First-principles data

PBE+D3(BJ) run on Hg₄GaVO₈ (space group #22), [001]–[010] shear strain: +1.8% finished: energy relative to the unstrained cell = 0.088 meV/atom, shear stress = 0.100 GPa
PBE run on Co₄HfZrSi₄ (space group #12) finished: density of states within about 0.2 eV of the Fermi level = 0.554 states/eV per atom
PET-OMAD-S+D3(BJ) (machine-learned potential) run on KRbY2Cd2As4 (space group Cm), +1.5% biaxial strain in the (001) plane finished: energy relative to the unstrained cell = 2.866 meV/atom, mean in-plane stress, positive in tension = 1.161 GPa
optB88-vdW run on W₃TaSe₄Te₄ (space group #25) (remark: doubtful: it includes the strain energy of another functional's geometry) finished: formation energy = -0.30 eV/atom
PBE run on HfZr₃O₈ (space group #1), +1.5% uniaxial deformation along [001] finished: longest distance from Hf to its first shell of neighbours = 2.286 Å, mean transverse strain = -0.371 %
MACE-MPA-0 (machine-learned potential) run on GaB₂P₃ (space group #156) finished: bulk modulus = 110 GPa
PBEsol run on CdZnS₂ (space group #156), -2.4% uniaxial deformation along [0001] (remark: without LO-TO splitting) finished: highest zone-center phonon frequency = 333 cm-1
MACE-MPA-0 (machine-learned potential) run on Ti2ZrC3 (space group I4/mmm) finished: volume = 11.4 Å³/atom